Simulation summary

DFT (PBEsol) run on Co3Ni3Sb2 in P4mm, Cu substituting for Ni (next to 4 Co, 4 Ni and 4 Sb), 8.33% Cu (remark: doubtful: the average over energy may be far from the value at the Fermi level itself, and can even change the other way) finished: spin polarisation near the Fermi level = -12.94 %
DFT (LDA) run on Cr1 Pt1 Te2 (11-20) in P-3m1, 6.2 Å film (remark: doubtful) finished: spin polarisation near the Fermi level = -22.55 %
DFT (PBE) run on tetrataenite (NiFe), (110) surface plane, 10.5 Å film (remark: doubtful) finished: spin polarisation near the Fermi level = -70.03 %
DFT (PBE) run on bcc Fe in Im-3m, (111) surface, 4.9 Å film finished: spin polarisation near the Fermi level = -43.60 %, largest spin moment on one atom = 2.812 μB
DFT (PBEsol) run on hcp cobalt finished: spin polarisation near the Fermi level = -55.22 %, largest spin moment on one atom = 1.656 μB [measured: ordered moment = 1.72 μB (for Co, 0 K, neutron diffraction)]
DFT (PBE) run on MnFeCo2 in Immm, (010) surface, 4.1 Å film finished: spin polarisation near the Fermi level = -49.07 %, largest spin moment on one atom = 3.426 μB
revPBE run on Fe1 Ni3, (111)-cut slab, about 10 Å thick, with Pd for the outermost Ni (remark: doubtful) finished: spin polarisation near the Fermi level = -55.02 %
DFT (PBE) run on Co4 Pd1 (010) in Immm, 3.5 Å film finished: spin polarisation near the Fermi level = -74.27 %, largest spin moment on one atom = 1.886 μB
LDA (VWN) run on S2 Se2 V1 W1 in P3m1, P-on-S substitution (P_S) (next to 3 V), 25% P (remark: doubtful: the smearing may have much effect on the result) finished: spin polarisation near the Fermi level = -1.21 %, net spin moment of the cell = 0.250 μB, largest spin moment on one atom = 0.214 μB
DFT (PBE) run on Ag1 Co1 Cu3 (010) in Imm2, 3.7 Å film finished: spin polarisation near the Fermi level = -64.48 %, largest spin moment on one atom = 1.893 μB
DFT (PBEsol) run on Ag1 Ni1 (11-20) in P-6m2, 4.0 Å film finished: spin polarisation near the Fermi level = -69.57 %
DFT (PBEsol) run on Nd1 Ni2 Si2 (100) in I4/mmm, 4.0 Å film finished: spin polarisation near the Fermi level = 50.06 %, largest spin moment on one atom = 3.120 μB